r2SCAN on HSE06 geometries gives a Nb(Hf)-Zr(Hf) pair in monoclinic HfO2 [#14] (charge 0, spin 1/2, about C1 symmetry, nucleus: Nb with 7 O at 2.00 to 2.26 Å, part of the defect and with the most spin) (remark: transition-metal guests' couplings missed their lab check; the orbital term is left out, and may be large; in a test radical the isotropic part was over 25% off the all-electron value) an axial ⁹³Nb hyperfine coupling b (A∥ = a + 2b) of 95.7 MHz.